Simulation summary

Q: What does MS-B86bl give for a Cd dopant on a Zn site (next to 4 Mg and 8 Pt) in tetragonal MgPt4Zn3 (I4/mmm) (1 in 15) (remark: doubtful: it includes the strain energy of another functional's geometry)?
A: The substitution energy is 0.68 eV.